{"formula": "Si_Al substitution at the CSL Σ7 (321)[-111] symmetric tilt boundary in RuAl (CsCl structure)", "case": "substituting for Al 2.3 Å from the boundary plane, one solute atom per 1.00 nm²", "xc": "r2SCAN", "remark": "not checked against measurements", "segregation energy from a substitutional site in bulk RuAl (negative if bound) [eV]": 0.11}